DFT results

According to optB88-vdW//rev-vdW-DF2, the reaction CH2CCHC(CH2)O* → CH2C(O)CHCCH* + H* on Mo(110) (remark: the same calculation in rev-vdW-DF2 missed its lab check) has an Ea from the adsorbed reactant of 0.46 eV.
According to RPBE//rev-vdW-DF2, the reaction Ru(EtCp)2* → Ru(cyclo[C(CHCH3)CHCHCHCH])(EtCp)* + H* on Ru(0001) precovered with 5.0 H per nm² (1.59 nm² surface supercell) (remark: the search may have missed a lower arrangement of the layer; the reactant is unbound in this method, so this means little) has an Ea from the adsorbed reactant of 0.81 eV.
At the r²SCAN+rVV10//rev-vdW-DF2 level, the reaction Al(C2H5)F* → Al(C2H5)* + F* on Al/Ir-terminated IrAl(110) (remark: the same calculation in rev-vdW-DF2 missed its lab check) shows an Ea from the adsorbed reactant of 1.04 eV.
According to RPBE//rev-vdW-DF2, the reaction WH2Cp2* → WH2(cyclo[CCHCHCHCH])(Cp)* + H* on W(110) (remark: it probably has a faster way to split) has an Ea from the adsorbed reactant of 0.80 eV and a saddle-point energy with respect to the gaseous reactant of -2.02 eV.
At the RPBE//rev-vdW-DF2 level, H2* → 2 H* on acac-precovered Rh(111) (2.5 acac/nm²) (1.57 nm² cell, acac: acetylacetonate) shows an Ea from the adsorbed reactant of 0.05 eV, a transition-state energy relative to the separately adsorbed products of 0.66 eV and a saddle-point energy with respect to the gaseous reactant of 0.02 eV.
According to optB88-vdW//rev-vdW-DF2, decomposition of adsorbed SiH3CH3 to adsorbed CH3 and adsorbed SiH3 on Co/Si-terminated CoSi(100) (remark: the same calculation in rev-vdW-DF2 missed its lab check; it probably has a faster way to split) has an Ea from the adsorbed reactant of 0.85 eV and a saddle-point energy with respect to the gaseous reactant of -0.26 eV.
According to r²SCAN+rVV10//rev-vdW-DF2, the splitting of surface-bound CH3C(CH2)NH2 into surface-bound CH2C(CH2)NH2 and one hydrogen adatom on the (001) face of beta-Mo2N terminated by molybdenum and nitrogen (remark: the same calculation in rev-vdW-DF2 missed its lab check) has an Ea from the adsorbed reactant of 0.54 eV and a saddle-point energy with respect to the gaseous reactant of -1.86 eV.
At the RPBE//rev-vdW-DF2 level, the reaction SiOH* → OH* + Si* on Si-terminated tetragonal MoSi2(112) (remark: the surface itself rearranges) shows an Ea from the adsorbed reactant of 0.65 eV.
According to r²SCAN+rVV10//rev-vdW-DF2, the decomposition of surface-bound IrH(PF3)2 to surface-bound Ir(PF3)2 and hydrogen adatom on Ir(111) (remark: the same calculation in rev-vdW-DF2 missed its lab check) has an Ea from the adsorbed reactant of 0.15 eV.
According to rev-vdW-DF2, the reaction CH2CH* → C2H2* + H* on Ru/Si-terminated CsCl-type RuSi(110) (remark: this method missed its lab check) has an Ea from the adsorbed reactant of 0.84 eV.
According to RPBE//rev-vdW-DF2, the reaction cyclo[CH2CH2CH2CH2CH]* → cyclo[CH2CH2CH2CHCH]* + H* on Al-terminated θ-CuAl2(001) has an Ea from the adsorbed reactant of 1.10 eV.
According to r²SCAN+rVV10//rev-vdW-DF2, the reaction Ni(acac)* → Ni* + acac* on Ni/Si-terminated NiSi(111) (acac: acetylacetonate) (remark: the same calculation in rev-vdW-DF2 missed its lab check; the barrier may be far too high, as the path may not begin at the reactant's lowest pose) has an Ea from the adsorbed reactant of 0.95 eV.